Calculated properties

Formula, Space group, System, Method, Remark, Result
ordered LaAs0.5Sb0.5, P4/mmm, -, DFT (PBEsol), -, formation energy -1.35 eV per atom
In7P6As, P1, "neutral In vacancy (site 1 of 7), 28-atom cell", DFT (PBEsol), doubtful, net spin moment of the cell 0.284 μB; largest spin moment on one atom 0.049 μB
CrIr, P4/mmm, -, DFT (r2SCAN), -, density of states within about 0.2 eV of the Fermi level 0.832 states/eV per atom; mean Fermi velocity 4.521 10⁵ m/s
Y4ScSiTe5, C2/m, -, DFT (r2SCAN), -, volume 30.2 Å³ per atom
LaTaN2O, P21/m, "C substituting for N (4-fold site), 1 in 12", r2SCAN+D3(BJ), -, substitution energy 4.20 eV
TiPd6Ni, P4/mmm, "neutral Ni vacancy, 32-atom cell", PBEsol+DMFT, -, largest lasting moment of a d shell in the paramagnet 0.649 μB; largest instantaneous moment of a d shell 1.575 μB
CsRbTe3, Cc, -, AK13, -, calculated widest gap near the Fermi level 0.916 eV; calculated gap between filled and empty levels 0.916 eV
Na2CdSnCl6, R3, "neutral Sn-on-Na antisite (site 2 of 2), 30-atom cell, from the pure elements", DFT (r2SCAN), "doubtful: the run may have ended in a false, metastable or unconverged electronic or spin state", formation energy 4.37 eV
intermetallic Sc3HfPd4, R-3m, -, DFT (PBEsol), -, formation energy -0.83 eV per atom
intermetallic ScTi3Co8, R3m, -, DFT (PBEsol), -, density of states within about 0.4 eV of the Fermi level 1.332 states/eV per atom
SnGeSi2O8, P2, "neutral O vacancy defect (Vac(O)) (site 1 of 4), 24-atom cell, from the pure elements", PBEsol+D3, doubtful: it includes the strain energy of another functional's geometry, formation energy 4.60 eV
Sc3AlGe2Se2, I4/mmm, -, DFT (PBEsol), -, transverse speed of sound in a polycrystal 3.046 km/s; elastic Debye temperature 372.7 K; highest zone-centre vibration of the computed cell 292.8 cm⁻¹